Simulation summary

PW6B95-D3(BJ)//ωB97X-D3(BJ) run on the gas-phase abstraction Rh(C2H4)2(acac) + Cl → Rh(CH3C(O)CHC(CH2)O)(C2H4)2 + HCl, acac: acetylacetonate (remark: the same calculation in ωB97M-V missed its lab check on transition metals' reaction enthalpies) finished: enthalpy change of the reaction at 298 K = -41.2 kJ/mol
ωB97M-V//ωB97X-D3(BJ) run on the gas-phase oxidative addition Rh(hfac)(CO) + H2O → RhH(hfac)(OH)(CO), hfac: hexafluoroacetylacetonate (remark: this method missed its lab check on transition metals' reaction enthalpies; a species has a lower, rearranged form) finished: enthalpy change of the reaction at 298 K = -21.4 kJ/mol, Gibbs free energy of reaction at 100 °C and 1 bar = 36.0 kJ/mol, Gibbs free energy of reaction at 200 °C and 1 bar = 51.5 kJ/mol, Gibbs free energy of reaction at 300 °C and 1 bar = 66.8 kJ/mol, Gibbs free energy of reaction at 400 °C and 1 bar = 81.9 kJ/mol